Simulation summary

## amorphous HfO2 with 6.7 OH per nm², reaction EtOH → OEt* + H* (by O-H scission; EtOH = ethanol), 1.19 nm² cell
r²SCAN+rVV10 results
remark: one patch of a glass that a learned potential made
dTS(H–O) of the bond formed in the reaction: 1.25 Å
dTS(O–Hf) of the bond formed in the reaction: 2.21 Å
O–H separation at the saddle point for the bond that breaks: 1.18 Å
minimum possible magnitude of the transition state's imaginary frequency: 650 cm⁻¹

## an antiparallel bilayer of HfS2 on H-MoTe2 sliding from AbA BaC to AbA CbA stacking, sites lettered from the bottom, anions in capitals, strained to a common lattice
optB86b-vdW results
remark: not checked against measurements
unit cell length a: 3.563 Å

## Cl on O's site in a stack of monoclinic HfO2(001) between Ti3AlC(001) electrodes, 8.8 Å from the electrode's outer plane at interface 1, in the monoclinic HfO2, at a site bonded to 3 Hf, 7.5×10¹³ per cm²
LAK results
remark: one site in one model; far spins add noise; not checked against measurements
ΔEf at the gate-electrode Fermi level, Cl2 and O2 molecules as references: 5.68 eV

## MgO (space group Fm-3m), C on O's site, charge +2, spin 1, about C2v symmetry, nucleus: Mg with 5 O at 2.01 to 2.14 Å and 1 C at 2.29 Å, 2.29 Å from the atom with the most spin, mean of 2 alike
r²SCAN on HSE06 geometries results
remark: this charge is never the stable one
e²qQ/h for ²⁵Mg: 1.13 MHz
spin-up minus spin-down electron count in the atom's Voronoi cell: 0.050 electrons

## diamond cubic Si (space group Fd-3m), Mn on Si's site, charge -1, spin 2, about Cs symmetry, nucleus: Si with 3 Si at 2.33 to 2.36 Å and 1 Mn at 2.47 Å, 2.47 Å from the atom with the most spin
HSE06 hybrid DFT results
remark: may be spin-contaminated; the isotropic part lacks core polarization
isotropic ²⁹Si hyperfine parameter A_iso: 44.4 MHz
anisotropic ²⁹Si hyperfine constant b (A∥ = a + 2b): 7.18 MHz

## isolated Sn atom on defective free-standing ML 1T-TiS2 (one V_S, upper S sublayer), as adsorbed, bottom-side approach
r²SCAN+rVV10 results
remark: the spin state depends on the k-mesh
Hirshfeld atomic spin moment, Sn: 0.01 μB
net spin moment: 3.02 μB

## *SiFN(CH3)2 → *SiN(CH3)2 + *F on the Co/Si-terminated CoSi(100) facet
rev-vdW-DF2 results
transition-state Si–F bond length for the bond being broken: 2.21 Å
rigid-slab imaginary frequency at the first-order saddle point, given as a positive number: 121 cm⁻¹
net atomic Bader charges summed over the adsorbate in the transition state: -0.37 e
ZPE(TS) − ZPE(reactant state): -0.02 eV

## dissociative electron attachment to gas-phase ZnCl(NSi2H6) yielding Zn(NSi2H6)⁻ + Cl
r²SCAN-D4//ωB97X-D3(BJ) results
remark: not checked against measurements
thermochemical threshold at 0 K: 2.43 eV

## LaFe4P12 (space group Im-3), r2SCAN structure
r²SCAN + Boltzmann transport with a constant mean free path results
remark: this method missed its lab check
single-band carrier concentration at 295 K from the absolute value of the mean RH: 0.875 ×10²² cm⁻³
295 K Hall mobility per nm of MFP: 1.97 cm²/Vs

## Nb5Ga3 (space group I4/mcm, #140), cell and coordinates from the r²SCAN meta-GGA
r²SCAN + spin-orbit coupling + Boltzmann transport with a constant mean free path results
remark: the same calculation in r2SCAN missed its lab check; a component's sign depends on the scattering that is assumed; may not be converged; so anisotropic that a polycrystal's value can lie far from the mean
ordinary Hall coefficient R0 at 295 K in a weak field parallel to a (negative for electron-like carriers): 1.52 ×10⁻¹⁰ m³/C
normal Hall coefficient at 295 K in a weak magnetic field parallel to c (negative for n-type conduction): -0.650 ×10⁻¹⁰ m³/C
direction-averaged ordinary low-field Hall coefficient RH at 295 K (negative for electrons): 0.796 ×10⁻¹⁰ m³/C

## reaction of Si(NH2)2(NHSiH3)2 with H3PO4 in aqueous solution to form SiH3(NH2) and Si(NH2)2(NHSiH3)(OP(O)(OH)2), undissociated solutes at 1 mol L⁻¹ in pure water, no explicit solvent molecules
DLPNO-CCSD(T)/CBS//B3LYP-D4 plus ωB97M-V/SMD solvation results
remark: checked against only a few measurements
free energy of reaction ΔGr (T = 25 °C): -65.5 kJ/mol

## substitutional Al on one Si site 1.4 Å below the Si-terminated NiSi2(111) surface
RPBE on rescaled rev-vdW-DF2 geometries results
remark: the same calculation in rev-vdW-DF2 missed its lab check on pure metals
E_f(Al_Si) with respect to solid Al and Si: -0.46 eV
segregation energy relative to the equivalent site 4.6 Å below the surface (negative if this site is favored): 0.28 eV

## wurtzite AlN doped with 25% Y on the cation sites, with the dopants aligned in continuous columns along the c axis, unstressed, Al36Y12N48 simulation cell, collective (uniform) polarization switching through a layered hexagonal intermediate structure
r2SCAN meta-GGA results
remark: not checked against measurements
transition-state energy for polarization switching, relative to the initial polar state: 316.9 meV per formula unit
relative energy of the reversed state (initial state = 0, dopants not redistributed): 0.0 meV per formula unit

## gaseous YI3, name: yttrium triiodide
r²SCAN-D4//ωB97X-D3(BJ) results
remark: not checked against measurements
ionisation energy (vertical): 8.96 eV
IE_ad: 8.85 eV
adiabatic EA: 1.95 eV

## Si substituting for Ni at the (011) twin boundary in MnP-type NiSi, most stable site, one antisite atom per 0.66 nm²
r2SCAN meta-GGA results
d_min(Si-Si) from the antisite atom: 2.43 Å
Si antisite to nearest Ni separation: 2.49 Å
AIM charge of the Si antisite: 0.12 e
site volume of the Si antisite atom by Voronoi analysis: 13.3 Å^3

## an isolated pair of neutral O and Mo atoms, lowest electronic state found, relative to the separate atoms
scalar-relativistic CCSD(T) results
remark: not checked against measurements
pair interaction energy at an interatomic distance of 1.3 Å: 0.902 eV
pair interaction energy at an interatomic distance of 1.4 Å: -2.681 eV
pair interaction energy at an interatomic distance of 1.5 Å: -4.217 eV